ωB97M-V//ωB97X-D3(BJ) predicts that the gas-phase dissociation iPrCpH⁺ → C8H11⁺ (SMILES C[C](C)C1=CC=CC1) + H (parent molecule: 1-isopropylcyclopentadiene) (remark: not checked against measurements) has a dissociation energy at 0 K of 1.80 eV.

ωB97M-V//ωB97X-D3(BJ) predicts that the gas-phase dissociation BCl(OH2)⁺ → BCl⁺ + H2O (remark: not checked against measurements) has a dissociation energy at 0 K of 2.65 eV.

ωB97M-V//ωB97X-D3(BJ) gives gas-phase fragmentation of the HfOF⁻ anion to F⁻ and neutral HfO (remark: not checked against measurements) a dissociation energy at 0 K of 4.29 eV.

ωB97M-V//ωB97X-D3(BJ) predicts that the gas-phase dissociation SnF2I⁻ → SnF2 + I⁻ (remark: not checked against measurements) has a dissociation energy at 0 K of 1.54 eV.

ωB97M-V//ωB97X-D3(BJ) predicts that gas-phase fragmentation of the TeHI⁻ anion to H⁻ and neutral TeI (remark: not checked against measurements) has a dissociation energy at 0 K of 3.70 eV.

ωB97M-V//ωB97X-D3(BJ) gives the gas-phase dissociation SiCl2(NMe2)⁺ → SiCl2⁺ + NMe2 (remark: not checked against measurements) a dissociation energy at 0 K of 5.18 eV.

ωB97M-V//ωB97X-D3(BJ) predicts that the gas-phase dissociation AlMe(SH)⁺ → Al(SH)⁺ + CH3 (remark: not checked against measurements) has a dissociation energy at 0 K of 3.59 eV.

ωB97M-V//ωB97X-D3(BJ) gives gas-phase fragmentation of the GeHF2⁻ anion to H⁻ and neutral GeF2 (remark: not checked against measurements) a dissociation energy at 0 K of 2.83 eV.

ωB97M-V//ωB97X-D3(BJ) gives the gas-phase dissociation SnH2(py)⁺ → SnH2⁺ (as loosely held pieces) + pyridine (py: pyridine) (remark: not checked against measurements) a dissociation energy at 0 K of 1.80 eV.

ωB97M-V//ωB97X-D3(BJ) gives InBr⁻ formation by gas-phase elimination of atomic I from InBrI⁻ (remark: not checked against measurements) a dissociation energy at 0 K of 3.59 eV.

ωB97M-V//ωB97X-D3(BJ) predicts that the gas-phase dissociation ScEtCl2⁺ → ScCl2 + C2H5⁺ (remark: not checked against measurements; unsure, as CCSD(T) disagrees) has a dissociation energy at 0 K of 2.34 eV.

ωB97M-V//ωB97X-D3(BJ) predicts that the gas-phase dissociation SiHMe2Cl⁺ → SiMe2Cl⁺ + H (remark: not checked against measurements) has a dissociation energy at 0 K of 0.49 eV.

ωB97M-V//ωB97X-D3(BJ) predicts that RhH(CO)2⁺ → Rh(CO)2⁺ + H (gas phase) (remark: not checked against measurements; a ground state's spin is unsure) has a dissociation energy at 0 K of 2.72 eV.

ωB97M-V//ωB97X-D3(BJ) gives the gas-phase dissociation HfH2F⁻ → HfHF⁻ + H (remark: not checked against measurements) a dissociation energy at 0 K of 3.12 eV.

ωB97M-V//ωB97X-D3(BJ) predicts that the gas-phase dissociation W(iPr)Cl5⁺ (rearranged) → WCl5 + iPr⁺ (remark: not checked against measurements) has a dissociation energy at 0 K of 0.98 eV.

ωB97M-V//ωB97X-D3(BJ) predicts that the gas-phase dissociation SiMe2Cl⁻ → SiMeCl⁻ + CH3 (remark: not checked against measurements) has a dissociation energy at 0 K of 3.15 eV.

ωB97M-V//ωB97X-D3(BJ) gives the gas-phase dissociation GaEtCl2⁻ → GaEtCl + Cl⁻ (remark: not checked against measurements) a dissociation energy at 0 K of 1.93 eV.

ωB97M-V//ωB97X-D3(BJ) gives the gas-phase dissociation Fe(acac)2⁺ → Fe(acac)⁺ + acac (acac: acetylacetonato) (remark: not checked against measurements) a dissociation energy at 0 K of 4.13 eV.

ωB97M-V//ωB97X-D3(BJ) gives the gas-phase dissociation MnMe(CO)⁺ → Mn(CO) + CH3⁺ (remark: not checked against measurements; a ligand is only loosely held, with no true bond) a dissociation energy at 0 K of 5.18 eV.

ωB97M-V//ωB97X-D3(BJ) predicts that the gas-phase dissociation SnH2Me⁻ → SnHMe⁻ + H (remark: not checked against measurements) has a dissociation energy at 0 K of 2.80 eV.

ωB97M-V//ωB97X-D3(BJ) predicts that the gas-phase dissociation MoO(acac)⁺ → MoO + acac⁺ (rearranged) (acac: acetylacetonato) (remark: not checked against measurements) has a dissociation energy at 0 K of 6.92 eV.

ωB97M-V//ωB97X-D3(BJ) predicts that the gas-phase dissociation TiFCl⁻ → TiCl⁻ + F (remark: not checked against measurements; a ground state's spin is unsure) has a dissociation energy at 0 K of 6.44 eV.

ωB97M-V//ωB97X-D3(BJ) predicts that the gas-phase dissociation SnMe2F⁺ → SnMe2⁺ + F (remark: not checked against measurements) has a dissociation energy at 0 K of 4.62 eV.

ωB97M-V//ωB97X-D3(BJ) predicts that the gas-phase dissociation ZrH2Cl2⁺ (rearranged) → ZrHCl2⁺ + H (remark: not checked against measurements) has a dissociation energy at 0 K of 2.24 eV.